Simulation summary

r²SCAN predicts that an In atom (bonded to 6 O; 3.56 Å from the defect) at an O vacancy holding one H (charge +1; as H on metal; the missing O was bonded to 1 In, 1 Ga and 2 Zn; nearest metals Ga at 2.0 Å, Zn at 2.2 Å, Zn at 2.4 Å, In at 3.0 Å and Ga at 3.1 Å) in amorphous InGaZnO4 (remark: such values missed their lab check, which had only other elements; a learned potential made the glass) has a QCC C_Q for In-115 of -104 MHz and a η (EFG) of 0.58.